DFT results

Bi2FeTiO6 [Pm, #6] / r2SCAN+U shifted to the HSE06 gap / calculated onset above band gap 0.90 eV / onset of direct absorption at 10 per μm 3.97 eV / direct absorption at 589 nm 0.26 per μm / efficiency of an ideal solar cell 0.5 μm thick by direct absorption 10.3 %
CsPb(BF4)Cl2 [P-4m2, #115] / HSE06 / calculated band gap 4.45 eV
Sc3RhPt2Ga3 [P-62m, #189] / r2SCAN / bulk modulus 133 GPa
UPuFeIr [F-43m, #216] / r2SCAN / mean Bader basin volume (U) 17.9 Å³ / mean Bader basin volume (Pu) 18.2 Å³ / mean Bader basin volume (Fe) 12.6 Å³ / mean Bader basin volume (Ir) 20.4 Å³
Na4Ag3PbF12 [Im-3, #204] / r2SCAN / magnetisation 0.13 T
NbMnCoPt [Pmmm] / r2SCAN / formation energy -0.33 eV per atom
Cs2PbPdCl6 [Fm-3m] / r2SCAN+rVV10 / magnetic moment 0.00 μB per atom
CaCu10Ag [Pmmm] / r2SCAN / permittivity at 633 nm (ε1) -11 / permittivity at 633 nm (ε2) 14